Compound  Space group  Case  Method  Mean outward shift of the defect site's first shell of neighbours [Å]  Largest shift of a host atom [Å]
Mn10Ge3Si3  P-62m  neutral Mn vacancy (next to 3 Ge, 10 Mn and 2 Si), supercell size: 32 atoms  r2SCAN  -0.009  0.165